Simulation summary

Fe on Ge's site in rutile GeO2 (P42/mnm) (charge -1, spin 5/2, about D2h symmetry, nucleus: Ge with 6 O at 1.83 to 1.92 Å, 3.44 Å from the atom with the most spin, mean of 4 alike) was studied in r2SCAN on HSE06 geometries, where its ⁷³Ge NQCC (eQV_zz/h) equals 25.6 MHz and its Voronoi spin population of the atom equals 0.003 electrons.